DFT results

Pt14MnNb (space group P4/mmm) by DFT (r2SCAN) → near-Fermi-level density of states (DOS, window half-width ≈ 0.4 eV) 0.972 states/eV per atom, spin polarisation near the Fermi level 5.89 %, maximum atom-resolved spin moment 4.153 μ_B
MgCdS2 (space group Pna21) by hybrid DFT (HSE06) → calculated Eg^dir 3.335 eV
Sn2Ga3PtY3 (space group P-62m) by MACE-MPA-0 (machine-learned potential) → E_f -0.76 eV per atom
CdCu2SiS2Te2 (space group Fmm2) by PET-OMat-S (machine-learned potential) → E_f -0.30 eV per atom
Z phase (CrNbN), P at the N position (PN), 1/8 substitution by hybrid DFT (HSE06) → near-Fermi-level density of states (DOS, window half-width ≈ 0.4 eV) 0.270 states/eV per atom
AlGaCu4TiSc (space group P4/mmm), Ge at the Al position (GeAl), 1/4 substitution by r2SCAN+SOC → near-Fermi-level density of states (DOS, window half-width ≈ 0.4 eV) 0.296 states/eV per atom
SrNi2V2O8 (space group R-3), neutral V-on-Sr antisite, 52-atom cell, from the pure elements by DFT (PBEsol) → formation energy 5.08 eV
Ti2Hf2Se5Te3 (space group Pm), isolated sheet, layer count 1 by DFT-LDA (remark: doubtful) → E_vac − EF 5.20 eV
Ti5O2, slab model of the (001) surface, thickness ≈ 8 Å, V substituted for the outermost Ti by HISS → calculated Eg 0.00 eV
AlB3As4 (space group R3m), (11-20) surface, 3.5 Å film by hybrid DFT (HSE06) (remark: doubtful: this k-mesh is coarse for a metal) → VBM depth below vacuum 6.04 eV
Mo4TaCN4 (space group P3m1), neutral missing N atom (VN) (site 3 of 4), 40-atom supercell, elemental reference states by DFT-LDA (remark: doubtful: it includes the strain energy of another functional's geometry) → formation energy 2.06 eV
W3MoGeSi7 (space group Imm2), neutral W vacancy (next to 2 Ge and 8 Si), 36-atom cell by DFT (r2SCAN) → near-Fermi-level density of states (DOS, window half-width ≈ 0.4 eV) 0.118 states/eV per atom
SnAg4Se5 (001) (space group I4/m), d_slab = 8.2 Å by DFT (r2SCAN) → E_vac − EF 5.11 eV
Ba2Au (space group I4/mcm), (100) surface, 3.9 Å film by HSEsol → E_vac − EF 2.16 eV
TaS2, isolated sheet by DFT-LDA → E_vac − EF 5.28 eV
ordered Mg0.5Zn0.5S (100) (space group Pnma), d_slab = 9.4 Å by hybrid DFT (HSE06) → average distance from each atom to its closest neighbor 2.318 angstrom, slab thickness between the outermost nuclei 7.170 angstrom, separation of the closest pair of atoms 2.202 angstrom